DFT results

formula; space group; functional; computed band gap [eV]
SrP (strontium phosphide); C2/m; vdW-DF2; 0.00